Calculated properties

According to HSE06 hybrid DFT, Ge3La4Se3Y2 [C2/m] has a computed band gap of 0.00 eV.
At the DFT (PBEsol) level, Mo2NiW3 [Amm2] (at p = 8 GPa) shows a volume of 14.5 Å³/atom.
At the DFT (PBEsol) level, AgAlPtRu [F-43m] (remark: doubtful: the average over energy may be far from the value at the Fermi level itself, and can even change the other way) shows a density of states within about 0.2 eV of the Fermi level of 1.139 states/eV per atom.
According to optB86b-vdW, AlPt4Zn3 [I4/mmm] has a formation energy of -0.68 eV/atom.
According to r2SCAN meta-GGA, In3Pd4Sn3 [P2/c] has a density of states within about 0.4 eV of the Fermi level of 0.363 states/eV per atom.
According to DFT (PBEsol), CoGe2Zr [P4/nmm] has a density of states within about 0.2 eV of the Fermi level of 0.534 states/eV per atom, a shear modulus (Hill average) of 86.52 GPa, a Young's modulus (Hill average) of 215.3 GPa, an elastic constant C11 of 239.9 GPa, an elastic constant C12 of 97.77 GPa and an elastic constant C13 of 101.4 GPa.
According to PET-MAD-S 1.6 (machine-learned potential), C4Ta3V [Pm-3m] has a shear modulus (Hill average) of 152.7 GPa, a Young's modulus (Hill average) of 381.6 GPa, an elastic constant C11 of 609.0 GPa, an elastic constant C12 of 76.97 GPa, an elastic constant C44 of 103.4 GPa and a Poisson's ratio (Hill average) of 0.250.
At the CHGNet 0.3.0 (machine-learned potential) level, Bi5InTa3 [P6/mmm] (under biaxial strain of -2% in the (10-10) plane) shows a volume of 28.3 Å³/atom.
At the r2SCAN meta-GGA level, Cd4S3Te3Zn2 [Cm] (under biaxial strain of +0.5% in the (001) plane) shows an energy relative to the unstrained cell of 0.311 meV/atom and a mean in-plane stress, positive in tension of 0.484 GPa.
According to HSE06 hybrid DFT, AgAuS4SiZn [I-4] (under biaxial strain of +1% in the (001) plane) has a strain normal to the (001) plane of -1.196 %.
According to PET-OMat-S (machine-learned potential), Al5IrTa2 [C2/m] (uniaxial strain ε = +2.4% along [010]) has a volume of 16.3 Å³/atom.
At the rVV10 level, C8H8OSe2 [P-1] (at p = 1 GPa) shows a volume of 10.2 Å³/atom.